Simulation summary

Within HSE06 hybrid DFT, interstitial O near the interface of amorphous Al2O3 on amorphous InGaZn4O7 (2.5 Å into the amorphous InGaZn4O7 from interface 2, bonded to 3 In at charge 0, bonded to 3 In at charge -2) (remark: one site in one model; the glass itself may hold the carrier; includes a wider rearrangement of the stack; the defect moves or rebonds away from this site; not converged with the cell's size; this method missed its lab check) is found to have a (0/-2) charge transition level above the a-InGaZn4O7 VBM of 1.89 eV, a depth of the (0/-2) defect level below the conduction band edge of amorphous InGaZn4O7 of 0.58 eV, a (0/-2) charge transition level above the a-Al2O3 VBM of 2.06 eV and a depth of the (0/-2) defect level below the conduction band edge of amorphous Al2O3 of 3.38 eV.
oxygen vacancy with 2 incorporated hydrogen atoms near the interface of amorphous HfO2 on amorphous InGaZn4O7 (distance from interface 1 into the amorphous HfO2: 1.0 Å) was studied in r2SCAN meta-GGA (remark: one site in one model; a metastable level in HSE06; the same calculation in HSE06 missed its lab check), where its (+1/0) charge transition level above the a-InGaZn4O7 VBM equals 0.41 eV.